First-principles data

ωB97M-V//ωB97X-D3(BJ) gives the product complex of the gas-phase protolysis Cu(iPr-amd) + HCl → CuCl + HiPr-amd (singlet; HiPr-amd: N,N'-diisopropylacetamidine, iPr-amd: N,N'-diisopropylacetamidinate) (remark: not checked against measurements) an enthalpy at 298 K relative to the separated reactants of -270.7 kJ/mol.
r2SCAN predicts that As on Si's site next to interstitial F in alpha-quartz SiO2 in P3221 (charge 0) (remark: such values missed their lab check) has an initial-state Si 2p binding-energy shift from the perfect crystal (one atom 4.0 Å from the defect's centre) of 0.04 eV and an initial-state O 1s binding-energy shift from the perfect crystal (one atom 5.3 Å from the defect's centre) of -0.30 eV.
ωB97M-V/SMD//B3LYP-D4 predicts that the aqueous cleavage of the Si-C bond of Si(OH)F2-CH2SiH3 (a cluster model of SiC or SiCO) by OH⁻ (3 further explicit waters, etchant at 1 mol/L, associative path) (remark: this method missed its lab check) has an electronic energy of the reactant complex relative to the separated reactants of -100.4 kJ/mol, an electronic energy of the first transition state relative to the separated reactants (Si-O forms and 2 H transfers) of -42.5 kJ/mol, an electronic energy of the intermediate relative to the separated reactants (adduct) of -118.0 kJ/mol, an electronic energy of the second transition state relative to the separated reactants (Si-C breaks and H transfer) of 25.0 kJ/mol and an electronic energy of the product complex relative to the separated reactants of -176.4 kJ/mol.
transition-state theory on HSE06-D3(BJ)//r²SCAN+rVV10 predicts that the reaction MoCl5 → MoCl4* + Cl* (opening one of the surface's Si-N bonds) on F/NH-terminated amorphous Si3N4 (4.3 F nm⁻², 4.3 NH nm⁻²) (at a gas pressure of 10 Pa, in a 1.16 nm² simulation cell) (remark: r2SCAN+rVV10 missed its lab check on sticking probabilities; its edge-sharing tetrahedra may be unusually reactive; one patch of a glass that a learned potential made; the product can fall back, so it assumes a further step that takes 1 s; the slab has a lower form; with estimated vibrations) has a log10 of the net rate per site in s⁻¹, ignoring competing reactions (150 °C) of -0.6, a log10 of the net rate per site in s⁻¹, ignoring competing reactions (250 °C) of -3.1, a log10 of the net rate per site in s⁻¹, ignoring competing reactions (350 °C) of -4.8 and a log10 of the net rate per site in s⁻¹, ignoring competing reactions (450 °C) of -6.0.
LAK on r²SCAN geometries predicts that InGaZnO4 (R3m) with Ta on 25% of the In sites (3.1×10²¹ cm⁻³) (crystal with Ga and Zn in separate layers, periodic array of neutral dopants, at the undoped r2SCAN lattice, no spin-orbit coupling) (remark: not checked against measurements; one dopant per cell can't show mixed charge states) has a number of free electrons per dopant of 1.
HISS predicts that O vacancy near the amorphous HfO2/amorphous InGaZnO4 interface (1.9 Å into the amorphous HfO2 from interface 1, total charge +2, reaction: H in the O vacancy + H on a nearby anion → the vacancy + H2) (remark: one path at one site in one model; not checked against measurements) has a reverse barrier of 0.52 eV.
rev-vdW-DF2 gives HF on the Al-terminated (110) surface of Al3Ta a F-H bond length within the adsorbate of 0.95 Å.
r²SCAN+rVV10 gives Ti_4 on single-layer WS2 (not reacted with the substrate) (remark: this method missed its lab check) an energy of the heaped or upright form less the flat-lying form of 0.08 eV.
HSE06 on r²SCAN+rVV10 geometries predicts that antipolar orthorhombic (Pbca) HfO2 (clamped to the polar phase's (101) plane at -3% biaxial strain, in its own lowest orientation) (remark: not checked against measurements) has an energy relative to the polar Pca21 film of -29.6 meV per formula unit.
transition-state theory on RPBE//r²SCAN+rVV10 gives the reaction PH2C(CH3)3(g) → PHC(CH3)3* + H* (dissociative adsorption) at two bonded surface atoms (bare Ge and bare Ge) on otherwise H-covered Ge(110) (1.36 nm² cell) (remark: r2SCAN+rVV10 missed its lab check on barriers) a log10 of the rate constant of crossing the barrier in s⁻¹ (from the adsorbed state, 300 °C) of 5.5, a log10 of the rate constant of crossing the barrier in s⁻¹ (from the adsorbed state, 400 °C) of 6.6 and a log10 of the rate constant of crossing the barrier in s⁻¹ (from the adsorbed state, 500 °C) of 7.4.
r²SCAN+rVV10 predicts that one H2O molecule in Ga2O3 in the amorphous state (at rest in the lowest-energy site of one cell, centered 2.24 Å from the nearest atom of the pristine glass, shortest contact H–O 1.45 Å) (remark: a learned potential made the glass; bonds of the glass change; for the intact gas, which may also react with the glass; a lower site may be missing) has a Bader charge of the molecule of -0.01 e, a longest bond length in the molecule of 1.017 Å, a largest displacement of an atom of the glass of 0.87 Å and a strain energy of the glass of 1.17 eV.
RPBE + dilute-defect thermodynamics predicts that a missing Al atom in Al5W in No. 182 (Al site, Wyckoff position 6g) (remark: not checked against measurements) has an effective formation energy at low temperature (stoichiometric crystal) of 1.38 eV.
HSE06-D3(BJ)//r²SCAN+rVV10 predicts that tricarbonyl(trimethylenemethane)ruthenium adsorbed on a full inhibitor layer of butylphosphonic acid (bound by BuPO3H2 + OH* → PC4H10O3* + H2O; 5.6 per nm²), less one molecule per cell, on Cu2O(100) surface bearing 5.6 bridging OH groups per nm², representing the native oxide of copper (1.43 nm² periodic slab model) (remark: not checked against measurements; the reference layer relaxed to a lower form) has a molecular adsorption energy (negative if bound) of -0.61 eV.
ωB97M(2)//PBE0-D3(BJ) gives the gas-phase reaction InMe2(NC4H8) → InMe2 + NC4H8 (NC4H8: pyrrolidino) (remark: not checked against measurements) a bond dissociation enthalpy at 298 K of 267.1 kJ/mol.
HSE06 on r²SCAN geometries gives an O atom (bonded to 3 In; to 4 In without the defect; 3.52 Å from the defect) at interstitial H (charge +1; as a hydroxyl; nearest metals In at 2.7 Å, In at 2.8 Å, In at 2.8 Å, Ga at 3.0 Å and In at 3.2 Å) in amorphous In-Ga-O with In:Ga = 3:1 (remark: such values missed their lab check; a learned potential made the glass; includes a lasting rearrangement of the glass) a quadrupole coupling C_Q of ¹⁷O of 4.57 MHz.
ωB97X-D3(BJ) gives the gas-phase reaction HfI4 + Si(NH2)3 → HfI3 + SiI(NH2)3 (second reactant: a molecular model of a K centre, which is a threefold Si with an unpaired electron; surface modeled: silicon nitride) a Hirshfeld charge on the Hf in the first product of 0.37 e.
HSE06 on r²SCAN geometries gives a Zn atom (bonded to 4 O; 2.50 Å from the defect) at an O vacancy holding two H (charge +2; as one H on metal and a hydroxyl; the missing O was bonded to 1 In, 1 Ga and 1 Zn; nearest metals Ga at 1.6 Å, Zn at 2.0 Å, Zn at 3.0 Å, In at 3.0 Å and In at 3.6 Å) in amorphous InGaZnO4 of low density (5.24 g/cm³) (remark: such values missed their lab check; a learned potential made the glass) a quadrupole coupling C_Q of ⁶⁷Zn of -16.2 MHz.
r²SCAN with HSE06 band edges predicts that the Ru interstitial in tetragonal perovskite BaTiO3 (under the most favourable growth conditions for the dopant, Δμ_Ru = 0 eV relative to the elemental phase) (remark: the perfect host is probably unstable at 0 K; a lower state may be missing; not checked against measurements) has a formation energy with Fermi level at valence band top (charge +4) of -2.32 eV, a formation energy with Fermi level at valence band top (charge +3) of -1.31 eV, a formation energy with Fermi level at valence band top (charge +2) of 0.67 eV, a formation energy with Fermi level at valence band top (charge +1) of 2.67 eV, a formation energy with Fermi level at valence band top (charge 0) of 5.53 eV and a formation energy with Fermi level in mid gap of 3.65 eV.
r²SCAN ΔSCF on HSE06+D3(BJ) geometries gives an O atom (bonded to 3 Al at 1.79 to 1.83 Å; 3.0 Å from the defect's centre; 2.3 Å into the amorphous Al2O3 from the interface) at an O dangling bond (backed by one Al) (charge +1; 0.2 Å into the amorphous Al2O3 from the interface) in a stack of amorphous Al2O3 on single-layer MoS2 (remark: atoms' shifts narrowly missed their lab check; one small model of the interface; atoms move off their sites) a core-level O 1s binding-energy shift (relative to the same atom without the defect) of -0.14 eV.
PBEsol on r²SCAN geometries predicts that an extra Sn atom in amorphous Al2O3 (charge +4, Fermi level at mid-gap, mean over cells' lowest sites) (remark: not checked against measurements; a learned potential made the glass; this method may prefer other sites) has a solution energy (against bulk Sn) of 3.78 eV and a solution energy (against a free Sn atom) of 0.21 eV.
r²SCAN+rVV10 predicts that one CH4 molecule in a-C:H (36 at.% H, C96H54) (at rest in the lowest-energy site of one cell, centered 2.63 Å from the nearest atom of the pristine glass, shortest H–H contact 2.10 Å) (remark: the glass is a bond-switching model) has a Bader charge of the molecule of -0.01 e, a longest bond length in the molecule of 1.094 Å, a largest displacement of an atom of the glass of 0.07 Å and a strain energy of the glass of 0.01 eV.
PBEsol ΔSCF on r²SCAN+rVV10 geometries predicts that a surface Cu atom (bonded to 9 Cu, and to In of the adsorbate; level with the adsorbate-free surface's top heavy atom; one of 3 alike) beside reacted InCl3 (split into ClIn (on Cu) and 2 × Cl (on Cu)) on bare Cu(111) (coverage 1.14 per nm²) (remark: its lab check passed, but had no case like this; other products may be lower) has a core-level Cu 2p3/2 binding energy (from the Fermi level, calibrated to one measured line) of 932.89 eV and a core-level Cu 2p3/2 binding-energy shift (relative to the substrate's own line) of 0.08 eV.
B2GP-PLYP-D3(BJ)//ωB97X-D3(BJ) gives the gas-phase ion-pair formation e⁻ + WO2Br2 → WO2Br⁺ + Br⁻ + e⁻ (remark: not checked against measurements) a thermochemical threshold energy at 0 K of 10.02 eV.
RPBE on r²SCAN geometries gives substitutional Co in Ti in No. 194 (remark: not checked against measurements) a solution energy (against bulk Co) of 0.29 eV.
r2SCAN predicts that an O atom (bonded to 1 In and 3 Zn; 3.09 Å from the defect) at an O vacancy holding one H (charge -1; as H on metal; the missing O was bonded to 1 In, 1 Ga and 2 Zn; nearest metals Zn at 2.0 Å, In at 2.1 Å, Zn at 2.3 Å, Ga at 2.4 Å and Zn at 2.9 Å) in amorphous InGaZnO_x (In/Ga/Zn molar ratio 5/1/6) (remark: not checked against measurements; a learned potential made the glass; it may ionize in a larger cell; metals trap two of the electrons, and in HSE06 such forms are almost never as stable as charge +1; without the cell's charged background, about 0.2 eV higher per unit of positive charge; with the core hole its sign may differ) has an initial-state O 1s binding-energy shift (relative to its element's mean in the defect-free film) of 0.10 eV and an initial-state O 1s binding-energy shift (relative to the same atom without the defect) of 0.05 eV.
ωB97M-V/SMD//B3LYP-D4 gives the third transition state in the aqueous cleavage of the Si-N bond of Si(NH2)2F-NHSiH3 (a cluster model of silicon nitride) by water (4 further explicit waters, in pure water, associative path; at this point: 2 H transfers) a Si-N Wiberg bond order (bond to the leaving group) of 0.78, an intrinsic atomic orbital charge on the central Si of 1.81 e and an intrinsic atomic orbital charge on the leaving N of -1.18 e.
r2SCAN predicts that amorphous indium gallium zinc oxide (In:Ga:Zn = 3:2:1 in atomic ratio) with interstitial oxygen (site forming a peroxide in charge state 0, one O bonded to Ga (1.86 Å) and In (2.18 Å), the other to Ga (2.16 Å) and In (2.17 Å)) (remark: a learned potential made the glass; not checked against measurements, and a related check on crystals missed; a single hole may be bound too weakly; one site in one model; includes a lasting rearrangement of the glass) has an effective correlation energy U of -0.34 eV.
scalar-relativistic ωB97M-V gives a free pair of neutral zinc and platinum atoms (energies in the center-of-mass system, collision at zero impact parameter, lowest state found) (remark: not checked against measurements; lacks spin-orbit coupling, which matters here) a distance of closest approach (at 1 eV) of 1.866 Å, a distance of closest approach (at 3 eV) of 1.768 Å, a distance of closest approach (at 10 eV) of 1.593 Å, a distance of closest approach (at 30 eV) of 1.382 Å and a distance of closest approach (at 100 eV) of 1.122 Å.
optB86b-vdW on r²SCAN geometries predicts that Ti-site Au in TiN in No. 225 (remark: not checked against measurements) has a solution energy (against bulk Au and bulk Ti) of 8.38 eV.
r2SCAN gives BiPd2O4 in P-1 (r2SCAN structure, axes a < b < c) (remark: it has a gap, or nearly one, in some functional, so may be no metal) a mean Fermi velocity of 1.68 ×10⁵ m/s.
binary-encounter-Bethe (BEB) theory on Hartree-Fock orbitals with an ωB97M-V threshold predicts that gaseous InCl3(NH3) (name: amminetrichloroindium) (remark: not checked against measurements) has a peak total electron-impact ionization cross section of 15.9 Å² and an electron energy at the peak of the ionization cross section of 74 eV.
B3LYP-D4/C-PCM with no outer waters predicts that the singly charged C5H6N cation in the aqueous phase (singlet; ligand, in any protonation state: pyridine) has a highest harmonic wavenumber of 3528 cm-1.